{"formula": "Cu", "sg": "Fm3̄m", "case": "Pd solute substituting for Cu at the edge dislocation with Burgers vector 1/2⟨110⟩, Burgers vector b = 1/2⟨110⟩, ξ = ⟨112⟩, glide on (111), linear defect density of 1 per 8.7 Å", "xc": "PBEsol", "shortest interatomic distance to Pd in the bulk crystal [Å]": 2.56, "Löwdin atomic charge on Pd (bulk) [e]": -0.21}
{"formula": "Al", "sg": "Fm-3m", "case": "Pd on Al's site at the top of the slip by 1/6[11-2] on (111)", "xc": "r2SCAN", "distance between palladium and its closest atom, for Pd on the site nearest the fault plane [Å]": 2.684, "dNN(Pd) far from the fault [Å]": 2.787, "ΔV_rel at a site remote from the fault plane [Å³]": -3.6}